First-principles data

Compound, Space group, System, Theory, Remark, Energy of formation [eV/atom], observed
Cd2 Se1 Te5 Zn4, P3m1, -, DFT-PBEsol, -, -0.40, -
Co2 Si1, Fm3̄m, -, DFT-PBEsol, -, -0.24, Co2 Si1 (Pnma): formation enthalpy = -115 kJ/mol (298 K)
InAlSb2, P3m1, -, WC, doubtful: it includes the strain energy of another functional's geometry, -0.09, -
ordered Sn₀.₆₂₅Ge₀.₃₇₅O, P4mm, "P4mm ordered phase, 17% dissimilar pairs", SCAN, doubtful: it includes the strain energy of another functional's geometry, -1.26, -
Zr2ZnO, Cmcm, -, DFT-r2SCAN, -, -1.49, -
F6 Mo1 Pb1, I4/m, -, DFT (LDA), -, -2.58, -
P1 Zr4, Pm3̄m, -, DFT-HSE06, -, -0.41, -
Cu1 Lu1 O3, Pm3̄m, -, DFT-PBEsol, -, -1.80, -
Hg1 Pb5 Se6, C2/m, -, PET-OMat-S (machine-learned potential), -, -0.47, -
As2 Ca1 O8 Sn1, C2/m, -, SevenNet-l3i5+D3(BJ) (machine-learned potential), -, -1.75, -
Ag2 U1, Cmcm, -, DFT-PBEsol, -, 0.55, -
PbZnSSe, Cm, -, DFT-PBEsol, -, -0.50, -